Computed values

crystal & case & method & Wiberg bond order from Mg to the ligand's phenolic O & Mg–O$_w$ Wiberg bond index (min) & max Wiberg BO for Mg–aqua bonds \\
\hline
[Mg(C$_6$H$_4$O$_2$)(H$_2$O)$_4$](aq) & octahedral, singlet, ligand bound by 2 phenolic O; ligand, in any protonation state: catecholate & ωB97M-V/SMD//B3LYP-D4 with no outer waters & 0.12 & 0.08 & 0.09 \\